First-principles data

AuCu2Ti in F-43m
functional: PBE
calculated energy band gap: 0.00 eV

hexagonal AuGa₃ in No. 194
functional: PW91
calculated energy band gap: 0.00 eV

trigonal CN₃Ru₂Ta₂ in No. 156
functional: optB88-vdW
calculated energy band gap: 0.00 eV

zinc-blende SiGe in F-43m
functional: optB88-vdW
calculated energy band gap: 0.61 eV
experiment: Si0.5Ge0.5 (alloy, amorphous): optical gap = 1.43 eV (film, hydrogenated a-Si,Ge:H, about 50 at.% Ge, magnetron sputtered, Tauc plot)